First-principles data

Within r2SCAN, an O vacancy with added OH near the interface of nitrided SiO2 on the polar faces of 4H-SiC (0.9 Å from interface 1 on the nitrided amorphous SiO2 side, Si face (0001) of 4H-SiC) (remark: one site in one model; one charge is only metastable; a lower structure may be missing; the same calculation in HSE06 missed its lab check) is found to have a +1/0 trap level above the valence band edge of 4H-SiC of 2.75 eV and a +1/-1 trap level above the valence band edge of 4H-SiC of 2.61 eV.